Computed values

## h-ScN in P6_3/mmc
GW (G0W0 from PBE) results
theoretical smallest direct gap: 2.195 eV
observed: ScN (rock-salt, Fm-3m): smallest direct gap 2.1 eV

## Ga5P2As2Sb in Cm, +2% biaxial strain in the (001) plane
HSE06@PBE results
theoretical smallest direct gap: 1.169 eV

## alpha-NaOH in Cmcm, +3.6% shear strain between [100] and [010]
HSE06@PBE results
theoretical smallest direct gap: 4.584 eV

## GeSc2Te4 in I-4m2
mBJ results
theoretical smallest direct gap: 0.580 eV